With HSEsol, we obtain for Ru2Ir3Zn (110) (P4/mmm, No. 123) (5.7 Å thick film) a work function of 5.14 eV.
Calculations on AmCl3 (10-10) (P63/m, No. 176) (12.7 Å thick film) with PBEsol+SOC (remark: doubtful) yield a work function of 6.25 eV.
With PBEsol, we obtain for Pt3Ga (101) (I4/mcm, No. 140) (6.7 Å thick film) (remark: doubtful: the cells may differ in a second way, such as a distortion that only some of them made, so their differences needn't come from the stated change) a work function of 5.29 eV.
With HSE12s, we obtain for PoSe3 (001) (Im-3m, No. 229) (14.7 Å thick film) a work function of 5.35 eV.